- diffusion of the Sc vacancy along the coincidence interface of Al3Sc(111) with N-terminated WC-type TaN(0001), periodic interface cell with 1:4 surface cells, 0° between the lattices, TaN strain -1.6% × -1.6%: r2SCAN (remark: this method missed its lab check; an idealized interface) E_segr vs the same defect in bulk Al3Sc (<0 = bound) -0.67 eV
- diffusion of the Al vacancy along the coincidence interface of Al3Sc(111) with Ti-terminated TiN(111), matched at 1:4 surface cells, rotated by 0°, TiN strained by -3.4% and -3.4%: r2SCAN (remark: this method missed its lab check; an idealized interface) E_segr vs the same defect in bulk Al3Sc (<0 = bound) 0.14 eV
- diffusion of the interstitial O along the Σ5 (310)[001] symmetric tilt grain boundary in L12 Al3Sc: r2SCAN (remark: not checked against measurements) E_segr vs the same defect in bulk Al3Sc (<0 = bound) -0.93 eV